CsAgMn₂I₈ (R3̄) was studied in r2SCAN+U+rVV10, where its abs(m_spin) on Ag (SOC) equals 0.16 μ_B, its abs(m_spin) on Mn (SOC) equals 4.39 μ_B and its total ms (with SOC) equals 8.20 μB per formula unit.

Within r2SCAN+U, FrNiAlF₆ (Imma) is found to have an abs(m_spin) on Ni (SOC) of 1.75 μ_B.

Within r2SCAN meta-GGA, Ce₂TaIr₄Si₃ (P4̄m2) is found to have an abs(m_spin) on Ce (SOC) of 0.62 μ_B.

Within r2SCAN meta-GGA, KOs(PO₄)₂ (R3̄) is found to have an abs(m_spin) on Os (SOC) of 1.29 μ_B.

TaNbCo₄ (F4̄3m) was studied in r2SCAN meta-GGA, where its abs(m_spin) on Ta (SOC) equals 0.16 μ_B, its abs(m_spin) on Nb (SOC) equals 0.36 μ_B, its abs(m_spin) on Co (SOC) equals 1.56 μ_B and its total ms (with SOC) equals 6.46 μB per formula unit.

K₄OsO₄ (I4/m) was studied in r2SCAN meta-GGA, where its abs(m_spin) on Os (SOC) equals 0.78 μ_B.

Within r2SCAN+rVV10, CsHgNpS₃ (Cmcm) is found to have an abs(m_spin) on Np (SOC) of 3.55 μ_B and a total ms (with SOC) of 3.87 μB per formula unit.

Within r2SCAN+rVV10, Cs₂NpSnTe₄ (P2/m) is found to have an abs(m_spin) on Np (SOC) of 3.19 μ_B.

KNpMoO6 (P-31c) was studied in r2SCAN meta-GGA, where its abs(m_spin) on Np (SOC) equals 1.32 μ_B, its abs(m_spin) on Mo (SOC) equals 0.30 μ_B and its total ms (with SOC) equals 1.87 μB per formula unit.

Within r2SCAN meta-GGA, Cs3OsF7 (P4/mbm) is found to have an abs(m_spin) on Os (SOC) of 0.94 μ_B and a total ms (with SOC) of 1.86 μB per formula unit.

CaPbCoF₆ (P3̄1c) was studied in r2SCAN+U, where its abs(m_spin) on Co (SOC) equals 2.65 μ_B.

CsMnPuCl₆ (P312) was studied in r2SCAN+U, where its abs(m_spin) on Mn (SOC) equals 4.51 μ_B, its abs(m_spin) on Pu (SOC) equals 4.55 μ_B and its total ms (with SOC) equals 0.14 μB per formula unit.

TiFe2Pt (P4/mmm) was studied in r2SCAN meta-GGA, where its abs(m_spin) on Ti (SOC) equals 0.91 μ_B, its abs(m_spin) on Fe (SOC) equals 2.60 μ_B and its total ms (with SOC) equals 3.85 μB per formula unit.

Within r2SCAN+U, Tl₂MoCl₂F₄ (C2/m) is found to have an abs(m_spin) on Mo (SOC) of 1.06 μ_B.

Bi₂CrSe₄Cl (C2/m) was studied in r2SCAN+rVV10, where its abs(m_spin) on Cr (SOC) equals 2.94 μ_B.

Within r2SCAN+U+rVV10, RbMnAuCl6 (C2) is found to have an abs(m_spin) on Mn (SOC) of 4.37 μ_B and a total ms (with SOC) of 5.00 μB per formula unit.

Within r2SCAN meta-GGA, MgCrPaO₆ (C2) is found to have an abs(m_spin) on Cr (SOC) of 0.89 μ_B and a total ms (with SOC) of 1.00 μB per formula unit.

Within r2SCAN+U+rVV10, TlNiSbCl6 (P312) is found to have an abs(m_spin) on Ni (SOC) of 1.69 μ_B.

Zr₂FeSb (P2₁/m) was studied in r2SCAN meta-GGA, where its abs(m_spin) on Fe (SOC) equals 2.22 μ_B.

Within r2SCAN+U, Rb2KPuO5 (Immm) is found to have an abs(m_spin) on Pu (SOC) of 1.07 μ_B.

YAl₂CmO₆ (Imm2) was studied in r2SCAN meta-GGA, where its size of the spin moment μS per curium atom with spin-orbit interaction included equals 6.20 μ_B and its total ms (with SOC) equals 6.83 μB per formula unit.

Within r2SCAN meta-GGA, CaMnPtGe2 (I-4m2) is found to have an abs(m_spin) on Mn (SOC) of 3.68 μ_B.

Within r2SCAN+rVV10, Na₃ThPu₂Se₆ (C2/m) is found to have an abs(m_spin) on Pu (SOC) of 4.90 μ_B and a total ms (with SOC) of 10.69 μB per formula unit.

Cs₂MgU₂S₆ (C2/m) was studied in r2SCAN+rVV10, where its abs(m_spin) on U (SOC) equals 1.78 μ_B and its total ms (with SOC) equals 3.76 μB per formula unit.